[LC-ωPBE-D3(BJ)/SMD//B3LYP-D4] the aqueous cleavage of the Si-F bond of Si(OSiH3)3-F (a cluster model of fluorinated SiO2) by water (helped by H3PO4), 3 further explicit waters, etchant at 1 mol/L, associative path (remark: this method missed its lab check; a structure keeps a stray imaginary mode): Gibbs energy of the second intermediate relative to the separated reactants (adduct, 25 °C) = 58.0 kJ/mol